At the r²SCAN+rVV10 level, the ligand transfer F* + SiCl(CH3)3 → Cl* + SiF(CH3)3, which hands Cl to a top Mg atom (originally bonded to 5 F) on MgF2 surface with (110) orientation (1.58 nm² cell) shows a ZPE correction to Ea (from the adsorbed state) of -0.02 eV, a ZPE correction to the transition-state energy (vs. separated reactants) of -0.02 eV and a zero-point energy contribution to the adsorption energy prior to reaction of 0 eV.